| Crystal | Space group | System | Method | Result |
|---|---|---|---|---|
| ZrRh6Al | No. 123 | under biaxial strain of +1% in the (001) plane | SevenNet-0 (machine-learned potential) | total energy per atom referenced to zero strain 1.006 meV per atom; average in-plane stress (tensile positive) 1.057 GPa |
| Ba6Sr5CaMg4 | No. 12 | under biaxial strain of -1% in the (010) plane | r2SCAN | longest center-to-vertex distance in the Mg coordination polyhedron 4.206 Å; strain component in the direction normal to (010) 0.895 % |